Calculations on gallium-doped silicon (Fd-3m) with a substitutional dopant concentration of 9.2×10²⁰ cm⁻³ (1.85 at.%) (periodic array of neutral dopants, at the undoped r2SCAN lattice) with DFT-r2SCAN (remark: the same calculation in HSE06 missed its lab check) yield a change from spin-orbit coupling in the optical effective mass (undoped host with as many holes in rigid bands) of 1 %.
Calculations on C2/m β-Ga2O3 with 4.17% Ti-for-Ga substitution (1.6×10²¹ dopants per cm³) (periodic array of neutral dopants, site beside 6 O, at the undoped r2SCAN lattice, site symmetry m) with DFT-r2SCAN (remark: the same calculation in HSE06 missed its lab check; dopant states pin the Fermi level, so the carrier count is an estimate) yield a change from spin-orbit coupling in the optical effective mass (undoped host with as many electrons in rigid bands) of 0.0 %.
Calculations on Tl-doped Si (Fd-3m, 3.12 at.% substitutional Tl, 1.5×10²¹ cm⁻³) (regularly spaced neutral dopants, constrained to the pristine r2SCAN cell) with DFT-r2SCAN (remark: the same calculation in HSE06 missed its lab check) yield a change from spin-orbit coupling in the optical effective mass (undoped host with as many holes in rigid bands) of 1 %.
With DFT-r2SCAN, we obtain for phosphorus-doped germanium (Fd-3m) with a substitutional dopant concentration of 3.4×10²⁰ cm⁻³ (0.781 at.%) (periodic array of neutral dopants, at the undoped r2SCAN lattice, conduction band edge taken at L) (remark: the same calculation in HSE06 missed its lab check) a change from spin-orbit coupling in the optical effective mass (undoped host with as many electrons in rigid bands) of 0.0 %.
With DFT-r2SCAN, we obtain for C2/m β-Ga2O3 with 4.17% W-for-Ga substitution (1.6×10²¹ dopants per cm³) (periodic array of neutral dopants, site beside 6 O, at the undoped r2SCAN lattice, site symmetry m) (remark: the same calculation in HSE06 missed its lab check; dopant states pin the Fermi level, so the carrier count is an estimate) a change from spin-orbit coupling in the optical effective mass (undoped host with as many electrons in rigid bands) of 0.0 %.
Calculations on heavily doped InAs (F-43m) with 3.7% substitution of In by Ge ([Ge] = 6.6×10²⁰ cm⁻³) (periodic array of neutral dopants, at the undoped r2SCAN+rVV10 lattice) with DFT-r2SCAN (remark: the same calculation in HSE06 missed its lab check) yield a change from spin-orbit coupling in the optical effective mass (undoped host with as many electrons in rigid bands) of 0.0 %.
With DFT-r2SCAN, we obtain for C2/m β-Ga2O3 with 8.33% Si-for-Ga substitution (3.2×10²¹ dopants per cm³) (periodic array of neutral dopants, site beside 4 O, at the undoped r2SCAN lattice) (remark: the same calculation in HSE06 missed its lab check) a change from spin-orbit coupling in the optical effective mass (undoped host with as many electrons in rigid bands) of 0.0 %.
With DFT-r2SCAN, we obtain for Si3Ge (P-4m2) with P on 3.12% of the Ge sites (3.8×10²⁰ cm⁻³) (ordered alloy, periodic array of neutral dopants, at the undoped r2SCAN lattice) (remark: the same calculation in HSE06 missed its lab check) a change from spin-orbit coupling in the optical effective mass (undoped host with as many electrons in rigid bands) of 0.0 %.
Calculations on Si3Ge (P-4m2) with In on 12.5% of the Ge sites (1.5×10²¹ cm⁻³) (ordered alloy, periodic array of neutral dopants, at the undoped r2SCAN lattice) with DFT-r2SCAN (remark: the same calculation in HSE06 missed its lab check) yield a change from spin-orbit coupling in the optical effective mass (undoped host with as many holes in rigid bands) of 2 %.
With DFT-r2SCAN, we obtain for 4H-SiC (P63mc) with a substitutional As concentration of 1.3×10²¹/cm³ (2.78% of Si lattice sites) (periodic array of neutral dopants, site beside 4 C (quasi-cubic), at the undoped r2SCAN lattice, site symmetry 3m) (remark: the same calculation in HSE06 missed its lab check; another form is close in energy, and other methods may prefer it) a change from spin-orbit coupling in the optical effective mass (undoped host with as many electrons in rigid bands) of 0.0 %.
Calculations on MoSe2 (2H polytype, P63/mmc) containing 6.7×10²⁰ Ta atoms per cm³ on 4.17% of its Mo lattice sites (bulk layered crystal, periodic array of neutral dopants, at the undoped r2SCAN+rVV10 lattice) with r2SCAN on r2SCAN+rVV10 geometries (remark: the same calculation in HSE06 missed its lab check) yield a change from spin-orbit coupling in the optical effective mass (undoped host with as many holes in rigid bands) of 0.0 %.
Calculations on SiGe (F-43m) with B on 3.12% of the Si sites (7.3×10²⁰ cm⁻³) (ordered alloy, periodic array of neutral dopants, at the undoped r2SCAN lattice) with DFT-r2SCAN (remark: the same calculation in HSE06 missed its lab check) yield a change from spin-orbit coupling in the optical effective mass (undoped host with as many holes in rigid bands) of 8 %.
With DFT-r2SCAN, we obtain for InAs (F-43m) with Cd on 3.7% of the In sites (6.6×10²⁰ cm⁻³) (periodic array of neutral dopants, at the undoped r2SCAN+rVV10 lattice) (remark: the same calculation in HSE06 missed its lab check) a change from spin-orbit coupling in the optical effective mass (undoped host with as many holes in rigid bands) of 23 %.
With DFT-r2SCAN, we obtain for N-site-doped GaN (P63mc, [O]/([O]+[N]) = 6.25%, N_O = 2.7×10²¹ cm⁻³) (periodic array of neutral dopants, at the undoped r2SCAN lattice) (remark: the same calculation in HSE06 missed its lab check) a change from spin-orbit coupling in the optical effective mass (undoped host with as many electrons in rigid bands) of 0.0 %.
Calculations on β-Ga2O3 (C2/m) with W on 2.5% of the Ga sites (9.5×10²⁰ cm⁻³) (periodic array of neutral dopants, site beside 6 O, at the undoped r2SCAN lattice) with DFT-r2SCAN (remark: the same calculation in HSE06 missed its lab check; dopant states pin the Fermi level, so the carrier count is an estimate) yield a change from spin-orbit coupling in the optical effective mass (undoped host with as many electrons in rigid bands) of 0.0 %.
Calculations on heavily doped InP (F-43m) with 1.56% substitution of In by Sn ([Sn] = 3.1×10²⁰ cm⁻³) (periodic array of neutral dopants, at the undoped r2SCAN+rVV10 lattice) with DFT-r2SCAN (remark: the same calculation in HSE06 missed its lab check) yield a change from spin-orbit coupling in the optical effective mass (undoped host with as many electrons in rigid bands) of 0.0 %.
Calculations on 4H-SiC (P63mc) with As on 2.08% of the Si sites (1.0×10²¹ cm⁻³) (periodic array of neutral dopants, site beside 4 C (quasi-cubic), at the undoped r2SCAN lattice, site symmetry 3m) with DFT-r2SCAN (remark: the same calculation in HSE06 missed its lab check; another form is close in energy, and other methods may prefer it) yield a change from spin-orbit coupling in the optical effective mass (undoped host with as many electrons in rigid bands) of 0.0 %.
With DFT-r2SCAN, we obtain for Si3Ge (space group P-4m2) with substitutional P occupying 2.08% of the Ge sublattice (2.5×10²⁰ atoms/cm³) (ordered alloy, periodic array of neutral dopants, at the undoped r2SCAN lattice) (remark: the same calculation in HSE06 missed its lab check) a change from spin-orbit coupling in the optical effective mass (undoped host with as many electrons in rigid bands) of 0.0 %.
With DFT-r2SCAN, we obtain for bismuth-doped silicon (Fd-3m) with a substitutional dopant concentration of 9.2×10²⁰ cm⁻³ (1.85 at.%) (periodic array of neutral dopants, at the undoped r2SCAN lattice) (remark: the same calculation in HSE06 missed its lab check) a change from spin-orbit coupling in the optical effective mass (undoped host with as many electrons in rigid bands) of 0.0 %.
Calculations on Zn-site-doped ZnO (P63mc, [Y]/([Y]+[Zn]) = 6.25%, N_Y = 2.6×10²¹ cm⁻³) (periodic array of neutral dopants, at the undoped r2SCAN lattice) with DFT-r2SCAN (remark: the same calculation in HSE06 missed its lab check) yield a change from spin-orbit coupling in the optical effective mass (undoped host with as many electrons in rigid bands) of 0.0 %.
Calculations on SiGe (F-43m) with a substitutional phosphorus concentration of 1.5×10²¹ cm⁻³ (6.25% of the silicon sublattice) (ordered alloy, periodic array of neutral dopants, at the undoped r2SCAN lattice) with DFT-r2SCAN (remark: the same calculation in HSE06 missed its lab check) yield a change from spin-orbit coupling in the optical effective mass (undoped host with as many electrons in rigid bands) of 0.0 %.
Calculations on SiGe (F-43m) with a substitutional thallium concentration of 1.5×10²¹ cm⁻³ (6.25% of the germanium sublattice) (ordered alloy, periodic array of neutral dopants, at the undoped r2SCAN lattice) with DFT-r2SCAN (remark: the same calculation in HSE06 missed its lab check) yield a change from spin-orbit coupling in the optical effective mass (undoped host with as many holes in rigid bands) of 5 %.
With DFT-r2SCAN, we obtain for SnO2 (P42/mnm) doped on the O site at an atomic ratio Cl/(Cl+O) of 2.08% (1.1×10²¹ cm⁻³) (periodic array of neutral dopants, at the undoped r2SCAN lattice, site symmetry mm2) (remark: the same calculation in HSE06 missed its lab check; another form is close in energy, and other methods may prefer it) a change from spin-orbit coupling in the optical effective mass (undoped host with as many electrons in rigid bands) of 0.0 %.
Calculations on 4H-SiC (P63mc) with a substitutional B concentration of 3.0×10²¹/cm³ (6.25% of Si lattice sites) (periodic array of neutral dopants, site beside 4 C (hexagonal), at the undoped r2SCAN lattice, site symmetry 3m) with DFT-r2SCAN (remark: the same calculation in HSE06 missed its lab check; another form is close in energy, and other methods may prefer it) yield a change from spin-orbit coupling in the optical effective mass (undoped host with as many holes in rigid bands) of 0.0 %.
Calculations on arsenic-doped silicon (Fd-3m) with a substitutional dopant concentration of 9.2×10²⁰ cm⁻³ (1.85 at.%) (periodic array of neutral dopants, at the undoped r2SCAN lattice) with DFT-r2SCAN (remark: the same calculation in HSE06 missed its lab check) yield a change from spin-orbit coupling in the optical effective mass (undoped host with as many electrons in rigid bands) of 0.0 %.
With DFT-r2SCAN, we obtain for tellurium-doped Si3Ge (P-4m2) with [Te_Si] = 1.5×10²¹ cm⁻³ (4.17% of that sublattice) (ordered alloy, periodic array of neutral dopants, site beside 2 Si and 2 Ge, at the undoped r2SCAN lattice, site symmetry mm2) (remark: the same calculation in HSE06 missed its lab check; another form is close in energy, and other methods may prefer it) a change from spin-orbit coupling in the optical effective mass (undoped host with as many electrons in rigid bands) of 0.0 %.
With DFT-r2SCAN, we obtain for ZnO (space group P6_3mc) doped with 5.9×10²⁰ cm⁻³ of F replacing 1.39% of the O atoms (periodic array of neutral dopants, at the undoped r2SCAN lattice) (remark: the same calculation in HSE06 missed its lab check) a change from spin-orbit coupling in the optical effective mass (undoped host with as many electrons in rigid bands) of 0.0 %.
Calculations on heavily doped InP (F-43m) with 1.56% substitution of P by Te ([Te] = 3.1×10²⁰ cm⁻³) (periodic array of neutral dopants, at the undoped r2SCAN+rVV10 lattice) with DFT-r2SCAN (remark: the same calculation in HSE06 missed its lab check) yield a change from spin-orbit coupling in the optical effective mass (undoped host with as many electrons in rigid bands) of 0.0 %.
Calculations on heavily doped InAs (F-43m) with 3.12% substitution of In by Zn ([Zn] = 5.6×10²⁰ cm⁻³) (periodic array of neutral dopants, at the undoped r2SCAN+rVV10 lattice) with DFT-r2SCAN (remark: the same calculation in HSE06 missed its lab check) yield a change from spin-orbit coupling in the optical effective mass (undoped host with as many holes in rigid bands) of 24 %.
With DFT-r2SCAN, we obtain for indium-doped silicon (Fd-3m) with a substitutional dopant concentration of 2.3×10²⁰ cm⁻³ (0.463 at.%) (periodic array of neutral dopants, at the undoped r2SCAN lattice) (remark: the same calculation in HSE06 missed its lab check) a change from spin-orbit coupling in the optical effective mass (undoped host with as many holes in rigid bands) of 5 %.
Calculations on phosphorus-doped germanium (Fd-3m) with a substitutional dopant concentration of 2.0×10²⁰ cm⁻³ (0.463 at.%) (periodic array of neutral dopants, at the undoped r2SCAN lattice, conduction band edge taken at L) with DFT-r2SCAN (remark: the same calculation in HSE06 missed its lab check) yield a change from spin-orbit coupling in the optical effective mass (undoped host with as many electrons in rigid bands) of 0.0 %.
With DFT-r2SCAN, we obtain for thallium-doped silicon (Fd-3m) with a substitutional dopant concentration of 7.7×10²⁰ cm⁻³ (1.56 at.%) (periodic array of neutral dopants, at the undoped r2SCAN lattice) (remark: the same calculation in HSE06 missed its lab check) a change from spin-orbit coupling in the optical effective mass (undoped host with as many holes in rigid bands) of 2 %.